crystal, space group, case, method, remark, result
zincblende zinc monosulfide, F4̄3m, Re_{Zn} defect, r2SCAN with HSE06 band edges, a further charge may be stable; a charge may not be stable, highest stable charge state 3 e
amorphous Ga-Zn oxide (Ga:Zn = 1:2), -, "Zn atom (bonded to 4 O; 3.84 Å from the defect) at interstitial H (charge -1; as H on metal; nearest metals Zn at 1.7 Å, Zn at 1.7 Å, Zn at 2.6 Å, Ga at 2.7 Å and Zn at 2.7 Å)", HSE06 on r2SCAN geometries, such values missed their lab check; a learned potential made the glass; usually not the lowest form at this charge, ⁶⁷Zn quadrupolar coupling constant C_Q 29.7 MHz
MgZnO2 (Pmc21) with Nb on 6.25% of the Zn sites (1.3×10²¹ cm⁻³), -, "ordered alloy, periodic array of neutral dopants, at the undoped r2SCAN lattice, no spin-orbit coupling", LAK on r2SCAN geometries, not checked against measurements, "E_V(doped) − E_V(undoped) with the host cores aligned -0.051 eV; spectral weight P_Km(k) of the valence band edge state 87 %; proportion of the VBM wavefunction residing on Nb 0.1 %; minority-spin VBM minus majority-spin VBM 0.003 eV; CBM shift upon doping, with host-core alignment -0.006 eV; unfolded spectral weight of the conduction band minimum 95 %"
reaction Rh(acac)(cod)* → Rh(cyclo[CH2CH2CHCHCH2CHCHCH])(acac)* + H* on Rh(211) precovered with 4.5 Si per nm², -, "1.78 nm² cell, acac: acetylacetonate, cod: 1,5-cyclooctadiene", r2SCAN+rVV10//rev-vdW-DF2, the same calculation in rev-vdW-DF2 missed its lab check on clean surfaces' barriers; the clean surface was searched harder than the layer; the slab's lower magnetic state isn't used; it binds differently on the clean surface, "change in apparent activation energy relative to the clean surface, both measured from the gas phase 0.86 eV"
NiAl, Pm-3m, "Ir migration by the vacancy mechanism, starting from Ir on Al's site and a vacancy of Al, whose lowest pair has Ir moved to Ni's site", r²SCAN, -, q_Bader(Ir) at the transition state -1.36 e; local magnetic moment on Ir in the transition state 0 Bohr magnetons; relaxation volume ΔV_rel at the transition state 1.1 Å^3; shortest Ir–Ni separation in the transition-state geometry 2.53 angstrom; shortest Ir–Al separation in the transition-state geometry 2.64 angstrom
"hydroxylated monoclinic HfO2(-111), with 2.3 terminal OH and 2.3 bridging OH per nm²", -, "surface O atom (bonded to H and Hf, and to Si of the adsorbate; donating an H bond to O; 0.1 Å below the adsorbate-free surface's top heavy atom) beside intact adsorbed SiBr4, coverage 0.76 per nm²", HSE06 ΔSCF on r2SCAN+rVV10 geometries, "its lab check passed, but had no case like this; partly dissociated, with a bond stretched by over 18%; at best metastable, as a reacted form is lower", "O 1s core ionization energy (relative to the vacuum level of the surface with no adsorbate, calibrated using one experimental peak) 537.09 eV; XPS chemical shift of O 1s from the substrate component 1.90 eV"
tetragonal Ru₂Al₃, I4/mmm, "vacancy-mediated migration of Ir, on the Ru sublattice, in a pair with one Ru vacancy", PBEsol on r2SCAN geometries, not checked against measurements; activation energies built on it missed their lab check, "migration energy in the (001) plane 3.51 eV; upper bound on the migration barrier for three-dimensional diffusion 6.83 eV; highest transition-state energy among the impurity hops, referenced to the ground-state impurity–vacancy complex 3.51 eV"
"W/o-Hf₀.₅Zr₀.₅O₂/W stack in short circuit ((001)-oriented Pca2_1 film, (110)-oriented metal)", -, "8 cation planes thick, ordered alloy, bcc W strained to fit the film, abrupt single-domain model, polarization counted from cubic fluorite, with Mo in place of the metal of the electrode's first plane at its top interface, polarized away from the top interface, at the interface that the polarization points toward", r2SCAN+rVV10, not checked against measurements, density of atomic contacts across the interface between film-side Hf and electrode-side W 15.1 per nm²; shortest contact distance between film Hf and electrode W atoms 2.85 angstrom; interatomic distance averaged over Hf(film)···W(electrode) contacts 3.30 angstrom
hexagonal dipalladium silicide, P6̄2m, Inᵢ defect, optB86b-vdW on r2SCAN geometries, not checked against measurements, heat of solution of In from bulk indium 0.61 eV
reaction ScI3* + Si* → ScI2* + SiI* on Sc/Si-terminated ScSi(010) (axes c < a < b), -, -, optB88-vdW//rev-vdW-DF2, "the same calculation in rev-vdW-DF2 missed its lab check; no saddle, and the path may rise further", energy of the highest point on the proposed path relative to the reactants adsorbed separately 1.73 eV
a-Al₃O₃N, -, "reaction Al-O + NH3 → Al-NH2 + H-O of one molecule with one Al-O bond, one representative bond, length 1.98 Å, reacting Al center with 3 O and 2 N neighbors, departing O with 3 Al at 88° and 123° relative to the bond", r2SCAN+rVV10, a learned potential made the glass; other bonds change too, "change in zero-point energy on forming the prereaction complex from the gas-phase molecule and the empty glass 0.14 eV; zero-point energy (ZPE) contribution to the transition state energy, referenced to the isolated molecule and the empty glass 0.04 eV; ΔE_ZPE for the reaction (starting from the free gas and the empty glass) 0.17 eV"
orthorhombic ordered Mg₀.₅Zn₀.₅O, Pmc2₁, "Rh_{Zn} defect, ordered alloy", DD-RSH-CAM, -, "nearest-neighbour Rh–O distance, charge state 0 2.12 angstrom; distance of the Rh atom from the lattice site, charge 0 0.03 angstrom; nearest-neighbour Rh–O distance, charge state -1 2.19 angstrom; distance of the Rh atom from the lattice site, charge -1 0.21 angstrom"
gas-phase protolysis Al(N(CH₃)₂)3 + CH₃SH → Al(N(CH₃)₂)2(CH₃S) + HN(CH₃)₂, -, -, ωB97X-D3(BJ), -, new Al–S bond length in the first product 2.18 angstrom; Mayer bond order (MBO) of the newly formed Al–S bond in the first product 1.18; net atomic charge of Al in the first product by Hirshfeld partitioning 0.52 e; new H–N bond length in the second product 1.01 angstrom; Mayer bond index for the H-N bond formed in the second product 0.98
Ta on the Si sublattice at the Σ5 (310)[001] symmetric tilt GB of CoSi₂ with the fluorite structure, -, "Si substitutional site, 0.2 Å off the boundary plane, 1 solute/0.89 nm²", r²SCAN, not checked against measurements, E_seg relative to a substitutional site in bulk CoSi₂ (negative if bound) -0.92 eV
"Ge(111), with one H on each top Ge atom, after replacing 4.8 H per nm² by Br", -, "removal of one surface atom as GeBr2(g), 1.25 nm² cell", rev-vdW-DF2//r2SCAN+rVV10, not checked against measurements; an upper bound, "energy of removal at the most favourable site found, using surface ligands where any are needed 3.05 eV"
pristine hexagonal La₂O₃(0001), -, "C atom (bonded to 3 H and Si; one of 3 alike) of intact adsorbed SiMe3(NMe2), coverage = 0.83/nm2", r2SCAN ΔSCF on r2SCAN+rVV10 geometries, "not checked against measurements; a little less sure, as it converged slowly", C 1s core-level shift relative to C bonded to 3 H and one Si in gas-phase SiMe3(NMe2) -0.71 eV; final-state contribution to the C 1s core-level shift relative to C bonded to 3 H and Si in gas-phase SiMe3(NMe2) -1.19 eV
Si2N2O, Cmc21, "Ge on Si's site, net spin 1 μB at charge -1 and 0 μB at charge -2", r²SCAN, one charge is never the lowest (negative U); it has rearranged away from the named sites; the same atoms are lower as another defect; such values missed their lab check, structural relaxation energy of the q = -1 state from the atomic positions of the q = -2 state 2.19 eV; structural relaxation energy of the q = -2 state from the atomic positions of the q = -1 state 1.93 eV
the reaction AlH(CH3)2* → AlH(CH3)* + CH3* on Al-terminated Al3Ta(110) precovered with 3.6 N(CH3)2 per nm², -, 1.4 nm² cell, harmonic transition-state theory on r2SCAN+rVV10//rev-vdW-DF2, "the same calculation in rev-vdW-DF2 missed its lab check on clean surfaces' barriers; the layer rearranges into a higher form than its reference, and a lower one may exist; only an estimate, as no saddle converged", log10 k_fwd (s⁻¹) at 200 °C 10.5; log10 k_fwd (s⁻¹) at 300 °C 11.0; log10 k_fwd (s⁻¹) at 400 °C 11.3
HCOOH(ads) → COOH(ads) + H(ads) on chd-precovered (1.2 nm⁻²) Ru(101̄5), -, "1.69 nm² cell, chd: 1,3-cyclohexadiene", optB88-vdW//rev-vdW-DF2, not checked against measurements, ΔE_rxn (species adsorbed separately) -0.59 eV
third transition state of the Si-O cleavage reaction in the aqueous etching of SiO₂ by HF (modeled with the SiF₃-OSiH₃ cluster), -, "2 further explicit waters, etchant at 1 mol/L, associative path; at this point: Si-O breaks", ωB97M-V/SMD//B3LYP-D4, -, Si-O WBO (bond to leaving group) 0.05; intrinsic atomic orbital partial charge on the central silicon atom 2.08 e; IAO charge on the leaving O -0.87 e
amorphous indium zinc oxide with an atomic In:Zn ratio of 1:1, -, "H atom (neighbours Zn at 1.68 Å (which has 3 O), In at 2.08 Å (5 O); nearest O at 2.74 and 2.76 Å) at an O vacancy holding one H (charge +1; as H on metal; the missing O was bonded to 2 In and 2 Zn; nearest metals Zn at 1.9 Å, In at 2.1 Å, Zn at 2.6 Å, In at 3.0 Å and In at 3.6 Å)", LAK on r2SCAN geometries, "such values missed their lab check, which had only other elements; a learned potential made the glass", ²H quadrupole coupling constant C_Q 0.046 MHz; electric-field-gradient (EFG) asymmetry η 0.37
"fluorinated rutile SnO2(110), with 4.7 terminal F and 4.7 bridging F per nm²", -, "recoil ejection of O from the surface, O atom 2.02 Å below the topmost atom, with 3 O-Sn bonds to the surface, 9.171 eV recoil along the outward surface normal, 1.29 nm² cell, 0 K, single trajectory", r2SCAN molecular dynamics, -, outward z-displacement of O at time 71.14 fs 3.57 angstrom
RuTi, Pm-3m, F trapped at a vacancy of Ru, r²SCAN, not checked against measurements, log₁₀ c_v for 50% F trapping at 100 °C (c_v in vacancies per host atom) -48.2; log₁₀ c_v for 50% F trapping at 400 °C (c_v in vacancies per host atom) -26.8; log₁₀ c_v for 50% F trapping at 800 °C (c_v in vacancies per host atom) -16.9
paraguanajuatite (dibismuth triselenide), -, Ti_{Bi} defect, DD-RSH-CAM, a further charge may be stable; this method missed its lab check, highest stable charge state 1 e; minimum stable charge state 0.00 e